Computed values

With r2SCAN, we obtain for Cd2In4MnPb2 (C2/m) a maximum magnetic moment on an individual atom of 4.21 μ_B, a saturation magnetization of 0.00 T, an abs(P(EF)) of 0.00 % and an energy advantage of parallel spin alignment over the best alternative arrangement of -24 meV per magnetic atom.
Calculations on Al4Ge2Mn3 (Fdd2) with r2SCAN yield a maximum magnetic moment on an individual atom of 2.97 μ_B, a saturation magnetization of 0.00 T, an abs(P(EF)) of 0.00 % and an energy advantage of parallel spin alignment over the best alternative arrangement of -126 meV per magnetic atom.
Calculations on CrF3O3RbV (P21/m) with r2SCAN+U (remark: the magnetic order is undecided) yield a maximum magnetic moment on an individual atom of 2.37 μ_B, a saturation magnetization of 0.28 T and an energy advantage of parallel spin alignment over the best alternative arrangement of 0.0 meV per magnetic atom.
With r2SCAN+rVV10, we obtain for L12 InLa3 (Pm-3m) (remark: the magnetic order is undecided) a maximum magnetic moment on an individual atom of 0.14 μ_B, a saturation magnetization of 0.06 T, an abs(P(EF)) of 15 % and an energy advantage of parallel spin alignment over the best alternative arrangement of 1 meV per magnetic atom.
With r2SCAN, we obtain for ScZr4Si3 (I4/mcm) a maximum magnetic moment on an individual atom of 0.41 μ_B, a saturation magnetization of 0.24 T, an abs(P(EF)) of 23 % and an energy advantage of parallel spin alignment over the best alternative arrangement of 13.3 meV per magnetic atom.
Calculations on TlPbMn2SeBr5 (Amm2) with r2SCAN+U+rVV10 yield a maximum magnetic moment on an individual atom of 4.51 μ_B, a saturation magnetization of 0.00 T and an energy advantage of parallel spin alignment over the best alternative arrangement of -8 meV per magnetic atom.
Calculations on cubic Laves phase Co2Lu (Fd-3m) with r2SCAN yield a maximum magnetic moment on an individual atom of 1.51 μ_B, a saturation magnetization of 0.58 T, an abs(P(EF)) of 70 % and an energy advantage of parallel spin alignment over the best alternative arrangement of 62 meV per magnetic atom.
With r2SCAN, we obtain for Fe2Ir3Sn (Cmmm) a maximum magnetic moment on an individual atom of 3.30 μ_B, a saturation magnetization of 0.00 T, an abs(P(EF)) of 0.00 % and an energy advantage of parallel spin alignment over the best alternative arrangement of -138 meV per magnetic atom.
With r2SCAN, we obtain for Fe3O6Ru (R3) a maximum magnetic moment on an individual atom of 3.67 μ_B, a saturation magnetization of 0.46 T and an energy advantage of parallel spin alignment over the best alternative arrangement of -209 meV per magnetic atom.
With r2SCAN+U+rVV10, we obtain for brownmillerite-type Ca2Co2O5 (Pnma) a maximum magnetic moment on an individual atom of 2.77 μ_B and an abs(P(EF)) of 80 %.
With r2SCAN+rVV10, we obtain for K2BaNiV2O8 (P-3m1) (remark: the magnetic order is undecided) a maximum magnetic moment on an individual atom of 1.67 μ_B, a saturation magnetization of 0.12 T and an energy advantage of parallel spin alignment over the best alternative arrangement of 2 meV per magnetic atom.
With r2SCAN, we obtain for Al5Fe10Ta4Tb (I4/mmm) (remark: 4f moments left out) a maximum magnetic moment on an individual atom of 2.34 μ_B, a saturation magnetization of 0.00 T and an abs(P(EF)) of 0.00 %.
With r2SCAN, we obtain for HfNb (Pm-3m) a maximum magnetic moment on an individual atom of 0.98 μ_B, a saturation magnetization of 0.00 T, an abs(P(EF)) of 0.00 % and an energy advantage of parallel spin alignment over the best alternative arrangement of -24 meV per magnetic atom.
With r2SCAN+U, we obtain for FeO5Si2 (Cccm) a maximum magnetic moment on an individual atom of 3.32 μ_B, a saturation magnetization of 0.00 T and an energy advantage of parallel spin alignment over the best alternative arrangement of -39 meV per magnetic atom.
Calculations on BaSr3Eu2Mg2Si4O16 (P2/c) with r2SCAN (remark: the magnetic order is undecided) yield a maximum magnetic moment on an individual atom of 6.70 μ_B, a saturation magnetization of 0.45 T and an energy advantage of parallel spin alignment over the best alternative arrangement of 0.0 meV per magnetic atom.
Calculations on CoFe2Te3 (Imm2) with r2SCAN yield a maximum magnetic moment on an individual atom of 3.28 μ_B, a saturation magnetization of 0.00 T and an energy advantage of parallel spin alignment over the best alternative arrangement of -206 meV per magnetic atom.
Calculations on C3Cr2V2 (Cmcm) with r2SCAN (remark: the magnetic order is undecided) yield a maximum magnetic moment on an individual atom of 1.70 μ_B, a saturation magnetization of 0.00 T and an abs(P(EF)) of 0.00 %.
Calculations on As6MoTa4Ti (P-6m2) with r2SCAN yield a maximum magnetic moment on an individual atom of 0.45 μ_B, a saturation magnetization of 0.00 T, an abs(P(EF)) of 0.00 % and an energy advantage of parallel spin alignment over the best alternative arrangement of -6 meV per magnetic atom.
Calculations on FeHg3O6 (P-1) with r2SCAN yield a maximum magnetic moment on an individual atom of 1.26 μ_B, a saturation magnetization of 0.00 T and an energy advantage of parallel spin alignment over the best alternative arrangement of -10 meV per magnetic atom.
With r2SCAN, we obtain for C14 Be2V (remark: the magnetic order is undecided) a maximum magnetic moment on an individual atom of 0.71 μ_B, a saturation magnetization of 0.00 T, an abs(P(EF)) of 0.00 % and an energy advantage of parallel spin alignment over the best alternative arrangement of 0.0 meV per magnetic atom.
Calculations on Ca3Y2Cu5O10 (P4/mmm) with r2SCAN (remark: the magnetic order is undecided) yield a maximum magnetic moment on an individual atom of 0.18 μ_B, a saturation magnetization of 0.00 T, an abs(P(EF)) of 0.00 % and an energy advantage of parallel spin alignment over the best alternative arrangement of -3 meV per magnetic atom.
Calculations on Nb2ReO3 (P4/mmm) with r2SCAN yield a maximum magnetic moment on an individual atom of 0.48 μ_B, a saturation magnetization of 0.00 T, an abs(P(EF)) of 0.00 % and an energy advantage of parallel spin alignment over the best alternative arrangement of -47 meV per magnetic atom.
Calculations on Li2VHO2 (P-3m1) with r2SCAN yield a maximum magnetic moment on an individual atom of 1.40 μ_B, a saturation magnetization of 0.00 T and an energy advantage of parallel spin alignment over the best alternative arrangement of -78 meV per magnetic atom.
Calculations on La4Tl3 (R-3) with r2SCAN yield a maximum magnetic moment on an individual atom of 0.47 μ_B, a saturation magnetization of 0.00 T, an abs(P(EF)) of 0.00 % and an energy advantage of parallel spin alignment over the best alternative arrangement of -32 meV per magnetic atom.